formula & symmetry & case & functional & remark & result \\
\hline
Mo(cyclo[CCHCHCHCH]) adsorbed on Si-terminated hexagonal MoSi2(10-11) & - & - & optB88-vdW//rev-vdW-DF2 & the same calculation in rev-vdW-DF2 missed its lab check & formation energy (against Mo(s), CH4(g) and H2(g)) 4.78 eV \\
polar orthorhombic (Pca21) HfO$_{2}$ with Ce on 6.25% of the cation sites & - & stress-free, one quasi-random Hf30Ce2O64 cell, uniform polarization reversal with oxygen crossing the cation planes, through Pbcm & DFT (PBEsol) & not checked against measurements & switching barrier 164.2 meV per formula unit; energy of the reversed state relative to the start, with the dopants left in place -0.1 meV per formula unit; spontaneous polarization (half the charge switched along c) 69.3 μC/cm² \\
amorphous phase of In-Ga-Zn-O with 1:3:6 cation stoichiometry & - & O atom (bonded to 1 Ga and 3 Zn; 3.98 Å from the defect) at interstitial H (charge -1; as a hydroxyl; nearest metals Ga at 2.4 Å, Zn at 2.6 Å, In at 2.7 Å, In at 2.7 Å and Zn at 3.0 Å) & DFT (r2SCAN) & such values missed their lab check; a learned potential made the glass; metals trap two of the electrons, and in HSE06 such forms are almost never as stable as charge +1 & quadrupole coupling C_Q of ¹⁷O -2.32 MHz; field-gradient asymmetry η 0.82 \\
β-Si3N4(0001) with 6.0 NH2 and 6.0 NH per nm² & - & reaction N-Ti(NMe2)3* + NH3 → N-Ti(NH2)(NMe2)2* + HNMe2 (co-reactant's ligand exchange; following N-H* + Ti(NMe2)4 → N-Ti(NMe2)3* + HNMe2; the grafted Ti is bonded to one NH of the surface), 1.50 nm² cell & transition-state theory on HSE06-D3(BJ)//r2SCAN+rVV10 & r2SCAN+rVV10 missed its lab check on barriers & log10 of the rate constant of crossing the barrier in s⁻¹ (from the adsorbed state, 300 °C) 7.3; log10 of the rate constant of crossing the barrier in s⁻¹ (from the adsorbed state, 400 °C) 8.2 \\
Rh(CH$_{2}$CHCH$_{2}$) adsorbed on Si-terminated MnP-type RhSi(011) (axes b < a < c) & - & - & rev-vdW-DF2 & this method missed its lab check & formation energy (against Rh(s), CH4(g) and H2(g)) 2.09 eV \\
wurtzite AlN & P63mc & vacancy of Al, charge 0, spin 3/2, about C3v symmetry, nucleus: Al with 4 N at 1.86 to 1.91 Å, 3.13 Å from the atom with the most spin, mean of 3 alike & PBEsol on HSE06 geometries & - & quadrupole coupling eQVzz/h of ²⁷Al 4.13 MHz; net spin on the atom (in its Voronoi cell) 0.002 electrons \\
4H-SiC & P63mc & C on Si's site next to interstitial H, 4H polytype, charge +1, Cs symmetry, local vibrational mode: the 2nd highest of 6 & DFT (r2SCAN) & may lie within the host's longitudinal optical band & angle of the motion from the c axis (for the defect's C) 83 degrees \\
amorphous phase of In-Ga-Zn-O with 3:1:1 cation stoichiometry & - & Ga atom (bonded to 5 O; 3.87 Å from the defect) at interstitial H (charge -1; as a hydroxyl; nearest metals In at 2.7 Å, In at 2.7 Å, In at 3.0 Å, In at 3.3 Å and In at 3.5 Å) & DFT (r2SCAN) & such values missed their lab check; a learned potential made the glass; it may ionize in a larger cell; metals trap two of the electrons, and in HSE06 such forms are almost never as stable as charge +1 & quadrupole coupling C_Q of ⁷¹Ga 6.7 MHz; field-gradient asymmetry η 0.27 \\
TiN(100) (clean surface) & - & RuO4 adsorbed on a full inhibitor layer of pivalic acid (bound by tBuCOOH → C5H9O2* + ½ H2; 3.9 per nm²), less one molecule per cell,, 1.78 nm² cell & transition-state theory on rev-vdW-DF2//r2SCAN+rVV10 & not checked against measurements; its electronic state is in doubt; with estimated vibrations & Arrhenius activation energy of molecular desorption (250 °C) 3.53 eV; log10 of the rate constant of molecular desorption in s⁻¹ (150 °C) -24.2; log10 of the rate constant of molecular desorption in s⁻¹ (250 °C) -16.2; log10 of the rate constant of molecular desorption in s⁻¹ (350 °C) -10.8 \\
single Cu atom adsorbed on Ru(0001) with a monolayer of H in the fcc hollow sites & - & - & r2SCAN+rVV10 & this method missed its lab check on metal adatoms & adsorption energy from the free atom (negative if bound) -2.810 eV \\
InGaZnO$_{4}$ (amorphous, quench rate = 270 K/ps) & - & O atom (bonded to 1 In, 1 Ga and 1 Zn; 3.07 Å from the defect) at interstitial H (charge -1; as H on metal; nearest metals Zn at 1.6 Å, Zn at 1.8 Å, In at 2.7 Å, Zn at 3.2 Å and Zn at 3.6 Å) & HSE06 on r2SCAN geometries & such values missed their lab check; a learned potential made the glass; the structure isn't a minimum in HSE06; usually not the lowest form at this charge & quadrupole coupling C_Q of ¹⁷O 4.48 MHz \\
Si(100)-(2×1), with one H on each dimer atom & - & reaction Si-H* + Si2Cl6 → Si-Si(SiCl3)Cl2* + HCl, 1.18 nm² cell & r2SCAN+rVV10 & this method missed its lab check on barriers & activation barrier (from the adsorbed state) 1.88 eV; transition-state energy (relative to the separated reactants) 1.42 eV \\